Calculated properties

Q: What does PET-MAD-S 1.6 (machine-learned potential) give for Pb2 S1 Se1 Sn2 Te2 in R3̄m, #166 (m/n superlattice, m = 4, n = 4)?
A: The arithmetic mean of the Voigt and Reuss shear moduli is 23.05 GPa, the VRH Young's modulus is 58.82 GPa, the elastic constant C11 is 72.70 GPa, the elastic constant C12 is 24.87 GPa, the elastic constant C13 is 34.16 GPa and the elastic constant C33 is 61.92 GPa.